Calculated properties

TM run on Ti4TaC5 in I4/m, at 10 GPa finished: density of states within about 0.2 eV of the Fermi level = 0.209 states/eV per atom
r2SCAN+D3(BJ) run on Ca3YPt4 in I4/mmm, +0.75% uniaxial strain along [001] finished: density of states within about 0.2 eV of the Fermi level = 0.299 states/eV per atom, energy relative to the unstrained cell = 0.328 meV/atom, uniaxial stress, positive in tension = 0.715 GPa